Simulation summary

NbRh₂ in #62 by r2SCAN => ⟨q_Bader⟩(Nb) 1.40 e, ⟨q_Bader⟩(Rh) -0.70 e
CaGa2Se4 in I422 by r2SCAN+rVV10 => in-plane (ab) electron effective mass 0.36 m_e, electron effective mass along [001] 0.29 m_e
N₃Y₂Zr₂ in #12 by r2SCAN => imaginary part of the dielectric constant due to interband transitions at 3 eV 7.4, imaginary part of the dielectric constant due to interband transitions at 5 eV 4.6
Ag5BiCl12 in P-1 by r2SCAN+rVV10 => E_f -0.71 eV per atom
GeMoO₈Y₂ in #82 by r2SCAN => r2SCAN-calculated gap in the absence of spin-orbit effects 2.80 eV
CaSrZn in #123 by r2SCAN => imaginary part of the dielectric constant due to interband transitions at 3 eV 3.1, imaginary part of the dielectric constant due to interband transitions at 5 eV 3.5
RbK2Mg2F7 in I4/mmm by HSE06 => calculated min. direct gap 9.14 eV, calculated band gap with SOC 8.99 eV
Fe₂Lu₂O₇ in #227 by r2SCAN+U => Fe local moment 3.60 Bohr magnetons
AsBi₂SbY₄ in #10 by r2SCAN+rVV10 => abs. cross section per particle volume (small sphere in water, 400–700 nm) 11 μm²/μm³, abs. cross section per particle volume (small sphere in water, 700–1350 nm) 4.8 μm²/μm³
AlOSc₂Zr in #123 by r2SCAN => real part of the dielectric function at 633 nm 4.2, imaginary part of the relative permittivity at 633 nm 30
CsInSnCl6 in P312 by r2SCAN+rVV10 => m*_DOS (electrons) 1.3 m_e, effective conduction band density of states (300 K) 3.7e+19 cm⁻³, energy difference between the first and second conduction bands 0.77 eV, hole mass 23 m_e, hole DOS effective mass 18 m_e, hole effective density of states (Nv) at 300 K 2e+21 cm⁻³
B₂Ba₂MgO₆ in #166 by r2SCAN shifted to the HSE06 gap => index of refraction at 589 nm for light polarized perpendicular to the c-axis 1.83, RI at 589 nm (along c) 1.74